DFT results

Crystal, Space group, System, Method, Result
FeB, -, "thin film exposing the (010) face, about 7 Å thick, with Mn for the outermost Fe", WC, work function 4.47 eV
Pb₃S₂Se, P3̄m1, "neutral V(S) center, 24-atom cell", GGA-PBE, theoretical gap between filled and empty levels 0.000 eV
Pt4GeSi, C2/m, "(100) surface, 6.6 Å film", GGA-PBEsol, surface energy 1.33 J/m2
Na₈Tl₂Cl₇FBr₂, Pm, -, BLYP, hole mass (harmonic mean over directions) 1.267 m_e